Simulation summary

A Zr–S defect pair (Zr_Hf–S_O) in monoclinic HfO2 (space group P2_1/c) (charge +1, spin 1/2, on the O site with 3 Hf at a mean 2.08 Å, about C1 symmetry, nucleus: Hf with 6 O at 2.06 to 2.18 Å and 1 S at 2.44 Å, 2.44 Å from the atom with the most spin) was studied in DD-PBE0 on HSE06 geometries (remark: this charge is never the stable one; the isotropic part lacks core polarization), where its Hf-177 isotropic HFCC equals -13.4 MHz and its axial part (A∥ − A_iso)/2 of the ¹⁷⁷Hf hyperfine tensor equals -0.70 MHz.